Simulation summary

r²SCAN gives CaNi2Sn (space group R-3m) an intraband plasma frequency of 5.39 eV, an rms Fermi velocity ⟨v_F²⟩^(1/2) of 6.31 ×10⁵ m/s, a product of resistivity and mean free path of 11.0 ×10⁻¹⁶ Ω m², a minimum plasma energy ħω_p of 2.91 eV, an ωp,max of 6.27 eV and a ρλ along the most favorable axis of 8.25 ×10⁻¹⁶ Ω m².
r2SCAN+rVV10 gives FrAuBr4 (space group P21/c) an Au–Br nearest-neighbor distance of 2.44 Å and a Fr–Br nearest-neighbor distance of 3.67 Å.
r2SCAN+U+rVV10 predicts that ScCrO2Cl2 (space group Pmm2) has a net magnetization of 0.34 T.
r²SCAN gives Pt3Cu2Au (space group P-3m1) a calculated VBM–CBM gap of 0.00 eV.